DFT results

When an F atom (bonded to Si of the surface; one of 2 alike) of reacted F2 (split into 2 × F (on Si)) on clean Si-Co-Si trilayer-terminated CoSi2(111) (coverage 0.91 per nm²) is calculated with RPBE ΔSCF on r²SCAN+rVV10 geometries (remark: its lab check passed, but had no case like this; other products may be lower), the F 1s binding energy (referenced to the Fermi level, calibrated to one measured line) is 684.76 eV.
When an F atom (bonded to Hf of the surface) of reacted ClF3 (split into ClF (with no bond to the surface) and 2 × F (on Hf)) on a-HfO2 (6.7 OH/nm²) (coverage 0.84 per nm²) is calculated with PBEsol ΔSCF on r²SCAN+rVV10 geometries (remark: its lab check passed, but had no case like this; one small patch, and a learned potential made the glass; other products may be lower), the F 1s BE (vs. E_vac of the adsorbate-free surface, one-point calibration to experiment) is 688.30 eV.
We ran r²SCAN ΔSCF on r²SCAN+rVV10 geometries on an F atom (bonded to Ta of the surface; F-surface Ta 1.91 Å; one of 2 alike) of reacted NF3 (split into N (on Ta) and 3 × F (on Ta)) on clean, distorted cubic TaN(100) surface (coverage 0.65 per nm²) (remark: its lab check passed, but had no case like this; the thin slab distorts; the surface is metastable, as it has a lower form; the slab is probably too thin, so it may be 0.4 eV off; other products may be lower) and found that its F 1s binding energy (referenced to the Fermi level, calibrated to one measured line) is 684.14 eV.
We ran r²SCAN ΔSCF on r²SCAN+rVV10 geometries on an F atom (bonded to C) of intact adsorbed CF on pristine NiAl (110) facet (coverage 1.08 per nm²) (remark: its lab check passed, but had no case like this; at best metastable, as a reacted form is lower) and found that its F 1s binding energy (referenced to the Fermi level, calibrated to one measured line) is 684.84 eV.
We ran PBEsol ΔSCF on r²SCAN+rVV10 geometries on an F atom (bonded to Al of the surface) of reacted MoF6 (split into F5MoO (with O from the slab, with no bond to the surface) and F (on Al)) on a-Al2O3 (7.2 OH/nm²) (coverage 0.90 per nm²) (remark: its lab check passed, but had no case like this; one small patch, and a learned potential made the glass; the surface is metastable, as it has a lower form; includes a rearrangement of the slab; other products may be lower) and found that its F 1s BE (vs. E_vac of the adsorbate-free surface, one-point calibration to experiment) is 689.62 eV.
We ran HSE06 ΔSCF on r²SCAN+rVV10 geometries on an F atom (bonded to Si of the surface) of reacted F2 (split into F (on Si) and CH3F (with CH3 from the slab, with no bond to the surface)) on α-cristobalite SiO2(101) with OSiMe3 and OH coverages of 2.4 and 2.4 nm⁻² (coverage 0.61 per nm²) (remark: its lab check passed, but had no case like this; one of several forms of this termination; other products may be lower) and found that its F 1s BE (vs. E_vac of the adsorbate-free surface, one-point calibration to experiment) is 691.18 eV.
When an F atom (in F3S, which has no bond to the surface; bonded to S; one of 3 alike) of reacted SF6 (split into F3S (with no bond to the surface) and 3 × F (on Ru)) on O-precovered Ru(0001) (0.25 ML, hcp sites, 2×2) (coverage 0.99 per nm²) is calculated with r²SCAN ΔSCF on r²SCAN+rVV10 geometries (remark: its lab check passed, but had no case like this; other products may be lower; a charge-transfer final state, so the main line may lie higher), the F 1s binding energy (referenced to the Fermi level, calibrated to one measured line) is 687.06 eV.
When an added F atom (bonded to 2 Hf at 2.13 to 2.17 Å and 1 Ti at 2.20 Å; 2.0 Å into the orthorhombic Hf0.5Zr0.5O2 from the electrode's outer plane that the polarization points towards) at F on O's site (2.0 Å into the orthorhombic Hf0.5Zr0.5O2 from the electrode's outer plane that the polarization points towards) in a stack of orthorhombic Hf0.5Zr0.5O2 slab between the (111) surfaces of two TiN electrodes, with a further 5.6 O atoms per square nanometre is calculated with LAK ΔSCF on r²SCAN geometries (remark: atoms' shifts narrowly missed their lab check; one small model of the interface; the oxide has a head-to-head domain wall; the oxide's binding energies are probably too high), the F 1s binding energy relative to the Fermi level, calibrated to one measured line is 686.25 eV.
We ran PBEsol ΔSCF on HSE06 geometries on an added F atom (bonded to 3 Hf at 2.09 to 2.60 Å; 1.6 Å into the amorphous HfO2 from the interface) at an O vacancy with added F (charge -1; 1.6 Å into the amorphous HfO2 from the interface) in a stack of amorphous SiO2 capped with amorphous HfO2 (remark: atoms' shifts narrowly missed their lab check; one small model of the interface; includes a wider rearrangement of the stack; atoms move off their sites) and found that its F 1s binding energy relative to the valence band maximum of amorphous HfO2, calibrated to one measured peak is 683.21 eV.
We ran PBEsol ΔSCF on r²SCAN+rVV10 geometries on an F atom (bonded to 2 Zr of the surface) of reacted ClF3 (split into ClF (on O and Zr) and 2 × F (on Zr)) on bare m-ZrO2(-111) surface (coverage 0.75 per nm²) (remark: its lab check passed, but had no case like this; other products may be lower) and found that its F 1s BE (vs. E_vac of the adsorbate-free surface, one-point calibration to experiment) is 689.63 eV.
We ran HSE06 ΔSCF on r²SCAN+rVV10 geometries on an F atom (in F5Mo; bonded to Mo; 4.0 Å above the adsorbate-free surface's top heavy atom) of reacted MoF6 (split into F5H2MoN (with NH2 from the slab, with no bond to the surface) and F (on Si)) on β-Si3N4 (0001) facet functionalized with NH2 at 6.0/nm² and NH at 6.0/nm² (coverage 0.67 per nm²) (remark: its lab check passed, but had no case like this; other products may be lower; less sure, as electrons probably drifted into a level that the hole pulls down; a charge-transfer final state, so the main line may lie higher) and found that its F 1s BE (vs. E_vac of the adsorbate-free surface, one-point calibration to experiment) is 688.49 eV.
When an F atom (bonded to Si of the surface) of reacted NF3 (split into N (on Si) and 3 × F (on Si)) on (2×1)-reconstructed Si(100) surface with one Si–OH and one Si–H per dimer, all Si–OH on the same side of the row (coverage 0.85 per nm²) is calculated with HSE06 ΔSCF on r²SCAN+rVV10 geometries (remark: other products may be lower), the F 1s BE (vs. E_vac of the adsorbate-free surface, one-point calibration to experiment) is 689.72 eV.
We ran r²SCAN ΔSCF on r²SCAN+rVV10 geometries on an F atom (in C4F5; bonded to C; F-C 1.37 Å; one of 4 alike) of reacted hexafluorobutadiene (split into F (on Ir) and C4F5 (on Ir and O)) on Ir(111)-(2×2)-O (θ = 1/4, fcc sites) (coverage 0.98 per nm²) (remark: its lab check passed, but had no case like this; other products may be lower) and found that its F 1s binding energy (referenced to the Fermi level, calibrated to one measured line) is 685.14 eV.
We ran RPBE ΔSCF on r²SCAN+rVV10 geometries on an F atom (bonded to C; F-C 1.35 Å; one of 2 alike) of intact adsorbed hexafluorobutadiene on pristine copper (111) substrate (coverage 1.14 per nm²) (remark: its lab check passed, but had no case like this) and found that its F 1s binding energy (referenced to the Fermi level, calibrated to one measured line) is 686.58 eV.
We ran r²SCAN ΔSCF on r²SCAN+rVV10 geometries on an F atom (in HF, which has no bond to the surface; bonded to H; donating an H bond to F) of reacted XeF2 (split into Xe (with no bond to the surface), HF (with H from the slab, with no bond to the surface) and F (on Si)) on (0001)-oriented 4H-SiC with all top-layer Si atoms capped 1:1 by H (coverage 1.02 per nm²) (remark: its lab check passed, but had no case like this; other products may be lower) and found that its F 1s BE (vs. E_vac of the adsorbate-free surface, one-point calibration to experiment) is 691.45 eV.
When an F atom (bonded to C; one of 2 alike) of gaseous difluoromethane (CH2F2) (isolated molecule) is calculated with RPBE ΔSCF on r²SCAN+rVV10 geometries, the E_B(F 1s) (E_vac = 0, calibrated to one experimental line) is 693.62 eV and the E_B(F 1s) − E_B(F 1s, F bonded to H in HF gas) is -0.69 eV.
We ran RPBE ΔSCF on r²SCAN+rVV10 geometries on an F atom (bonded to B, and to Al of the surface) of intact adsorbed BF3 on pristine RuAl (110) facet (coverage 1.00 per nm²) (remark: its lab check passed, but had no case like this) and found that its F 1s binding energy (referenced to the Fermi level, calibrated to one measured line) is 685.79 eV.
We ran HSE06 ΔSCF on r²SCAN+rVV10 geometries on an F atom (bonded to P; F-P 1.58 Å; one of 2 alike) of gaseous phosphorus pentafluoride (PF5) (isolated molecule) and found that its E_B(F 1s) (E_vac = 0, calibrated to one experimental line) is 694.14 eV and its E_B(F 1s) − E_B(F 1s, F bonded to H in HF gas) is -0.17 eV.
When an F atom (in F4S, which has no bond to the surface; bonded to S; F-S 1.56 Å; one of 2 alike) of reacted SF6 (split into F4S (with no bond to the surface) and 2 × F (on Si)) on Si0.5Ge0.5(100)-(2×1), with one H on each dimer atom (coverage 0.82 per nm²) is calculated with HSE06 ΔSCF on r²SCAN+rVV10 geometries (remark: its lab check passed, but had no case like this; one random arrangement of the alloy; other products may be lower; less sure, as electrons probably drifted into a level that the hole pulls down; a charge-transfer final state, so the main line may lie higher), the F 1s BE (vs. E_vac of the adsorbate-free surface, one-point calibration to experiment) is 692.87 eV.
When an F atom (in C5HF6O2; bonded to C; one of 6 alike) of reacted hexafluoroacetylacetone (enol) (split into C5HF6O2 (on Mo) and H (on O)) on Mo(110) surface with a 1/2 ML (2×1) oxygen overlayer in threefold sites (coverage 0.89 per nm²) is calculated with PBEsol ΔSCF on r²SCAN+rVV10 geometries (remark: its lab check passed, but had no case like this; other products may be lower), the F 1s binding energy (referenced to the Fermi level, calibrated to one measured line) is 686.93 eV.
We ran HSE06 ΔSCF on r²SCAN+rVV10 geometries on an F atom (bonded to I; F-I 1.83 Å) of gaseous iodine pentafluoride (IF5) (isolated molecule) and found that its E_B(F 1s) (E_vac = 0, calibrated to one experimental line) is 693.91 eV and its E_B(F 1s) − E_B(F 1s, F bonded to H in HF gas) is -0.40 eV.
We ran PBEsol ΔSCF on r²SCAN+rVV10 geometries on an F atom (bonded to Si of the surface; one of 2 alike) of reacted octafluorocyclobutane (split into C4F6 (with no bond to the surface) and 2 × F (on Si)) on pristine (010) facet of Pnma NiSi (smallest lattice constant b) (coverage 0.89 per nm²) (remark: its lab check passed, but had no case like this; the thin slab distorts; the surface is metastable, as it has a lower form; other products may be lower) and found that its F 1s binding energy (referenced to the Fermi level, calibrated to one measured line) is 685.03 eV.
We ran HSE06 ΔSCF on an added F atom (bonded to 1 Si at 1.59 Å; 0.7 Å into the amorphous SiO2 from the interface at the Si face (0001) of 4H-SiC) at a Si dangling bond (backed by three C) with added F (charge 0; 0.1 Å into the 4H-SiC from the interface at the Si face (0001) of 4H-SiC) in a stack of model 2 of the polar SiO2/4H-SiC interfaces (remark: atoms' shifts narrowly missed their lab check; one small model of the interface) and found that its F 1s core-level binding energy referenced to the VBM of 4H-SiC and calibrated against one experimental peak is 684.03 eV.
When an added F atom (bonded to 1 Ga at 1.91 Å and 1 Hf at 2.12 Å with an angle of 145°; 0.3 Å into the amorphous InGaZn4O7 from the interface) at an O vacancy with added F (charge +1; 0.3 Å into the amorphous InGaZn4O7 from the interface) in a stack of amorphous InGaZn4O7 capped with amorphous HfO2 is calculated with r²SCAN ΔSCF on HSE06 geometries (remark: atoms' shifts narrowly missed their lab check; one small model of the interface), the F 1s binding energy relative to the valence band maximum of amorphous InGaZn4O7, calibrated to one measured peak is 684.31 eV.